Simulation summary

| crystal | theory | remark | energy of the segregated solute minus that at its most stable site in bulk Cu [eV] |
|---|---|---|---|
| As diffusion along the Σ9 (221)[1-10] STGB in fcc Cu | RPBE | the same calculation in r2SCAN missed its lab check | -0.34 |